Calculated properties

PBE0-D3(BJ)//ωB97X-D3(BJ) predicts that the gas-phase reaction Sn(CH$_3$)$_3$I + HI → Sn(CH$_3$)$_2$I$_2$ + CH$_4$ has a ΔH$_{rxn}$ at 298 K of -132.7 kJ/mol. PW6B95-D3(BJ)//ωB97X-D3(BJ) predicts that the gas-phase abstraction Ir(MeCp)(chd) + F → Ir(cyclo[CH2CHCHCHCHCH])(MeCp) + HF (chd: 1,3-cyclohexadiene) (remark: the same calculation in ωB97M-V missed its lab check on transition metals' reaction enthalpies) has a ΔH$_{rxn}$ at 298 K of -192.6 kJ/mol. PW6B95-D3(BJ)//ωB97X-D3(BJ) predicts that the gas-phase ligand exchange Ti(N(CH3)2)4 + Al(CH3)2Cl → Ti(N(CH3)2)3Cl + Al(N(CH3)2)(CH3)2 (remark: not checked against measurements) has a ΔH$_{rxn}$ at 298 K of -35.6 kJ/mol. ωB97M-V//ωB97X-D3(BJ) predicts that the abstraction RhH(PF$_3$)$_4$(g) + H(g) → Rh(PF$_3$)$_4$(g) + H$_2$(g) (remark: this method missed its lab check on transition metals' reaction enthalpies) has a ΔH$_{rxn}$ at 298 K of -112.6 kJ/mol, a Gibbs free energy change for the reaction at 100 °C and 1 bar of -125.6 kJ/mol, a Gibbs free energy change for the reaction at 200 °C and 1 bar of -129.0 kJ/mol, a Gibbs free energy change for the reaction at 300 °C and 1 bar of -132.3 kJ/mol and a Gibbs free energy change for the reaction at 400 °C and 1 bar of -135.6 kJ/mol.